tungsten(VI) oxytetrabromide in I4, no. 79 (-0.75% biaxial strain parallel to (001)) was studied in B3PW91, where its computed minimum direct energy gap equals 2.111 eV. PdNi2CoIn2 in Cmmm, no. 65 was studied in PBEsol+SOC, where its density of states N(E) averaged over approximately EF ± 0.2 eV equals 1.042 states/eV per atom, its largest local magnetic moment (spin contribution) equals 2.085 Bohr magnetons and its maximum on-site orbital magnetic moment (absolute value) equals 0.249 Bohr magnetons. Bi3SbSe2Te4 in Pm, no. 6 (-2% biaxial strain parallel to (010)) was studied in HSE06+D3, where its maximum first-shell Se–neighbour separation r_max equals 3.079 Å. Sr4CaZn in P4/mmm, no. 123 (-3.6% biaxial strain parallel to (001)) was studied in r2SCAN, where its cell volume per atom equals 42 A^3/atom. Within LDA, Ag4PbBi in F-43m, no. 216 is found to have an E_form of 0.1 eV per atom. Within SG4, RuAl2 in I4/mmm (-0.75% biaxial strain in the (100) plane) is found to have a cell volume per atom of 14 A^3/atom. Co2AgCu2 in I4mm, no. 107 was studied in r2SCAN, where its density of states N(E) averaged over approximately EF ± 0.2 eV equals 0.456 states/eV per atom, its DOS spin polarization near EF equals -43.91 % and its largest local magnetic moment (spin contribution) equals 1.904 Bohr magnetons. CoNi2InSb in P-6m2 (-0.75% uniaxial strain along [1-100]) was studied in r2SCAN, where its cell volume per atom equals 15 A^3/atom. Cs2AuP in Cmcm, no. 63 was studied in SevenNet-0 (machine-learned potential) (remark: doubtful: it relaxed to a cell whose proportions differ from the given one's by over 8%), where its GH equals 4.88 GPa, its Hill Young's modulus EH equals 13.16 GPa, its νH equals 0.347, its polycrystalline longitudinal sound velocity equals 1.927 km/s, its polycrystalline transverse sound velocity equals 0.932 km/s and its Debye characteristic temperature from elastic data equals 94.05 K. Within EV93, SrRhO6Br in P312 (remark: doubtful) is found to have an electron effective mass m* of 2.89 mₑ. Within r2SCAN, WCo2Ni in I-4m2, no. 119 is found to have a cell length a of 3.590 Å, a unit-cell parameter c of 7.258 Å, a crystal density of 12.80 g/cm^3 and a mean nearest-neighbour (NN) spacing of 2.538 Å. MgAu5 in P-62m, no. 189 was studied in SCAN (remark: doubtful: it includes the strain energy of another functional's geometry), where its E_form equals -0.3 eV per atom. Within vdW-DF2, scandium(III) telluride in Fddd, no. 70 ((100) in-plane biaxial strain of +1.5%, no out-of-plane cell relaxation) is found to have a computed E_gap of 0.4 eV. Cu2PtNiAl4 in Fmm2 was studied in r2SCAN, where its E_form equals -0.6 eV per atom. Ba2Cr4As4N in Pmmm, no. 47 (FM ordering) was studied in r2SCAN, where its computed E_gap equals 0.0 eV. FeGe2F6 in P-1, no. 2 (-2% biaxial strain parallel to (001)) was studied in optPBE-vdW, where its total magnetic moment per atom equals 0.4 μ_B/atom.